DFT results

thallium hexafluorogermanate in Fm-3m, no. 225 by r²SCAN+rVV10 → mean atomic volume 16.5 Å³/atom
C2Cs3Pd in P6322, no. 182 by r2SCAN → mean atomic volume 38.3 Å³/atom
POBr9 in P21/m by r²SCAN+D4 → mean atomic volume 33.4 Å³/atom
HRhTi in P4/mmm, no. 123 by r2SCAN → mean atomic volume 10.5 Å³/atom
F6HLiSi in C2/c, no. 15 by r²SCAN+rVV10 → mean atomic volume 11.6 Å³/atom
chromium disulfide in P42/mnm, no. 136 by r²SCAN+rVV10 → mean atomic volume 17.6 Å³/atom
Cl2CsISn in Pmc21, no. 26 by r²SCAN+rVV10 → mean atomic volume 38.2 Å³/atom
AlLa in Cmcm, no. 63 by PBE → mean atomic volume 26.6 Å³/atom